Computed values

crystal  symmetry  theory  volume [Å³ per atom]
monoclinic Ag2CdSnSeS3  Pm, monoclinic  r²SCAN  25.7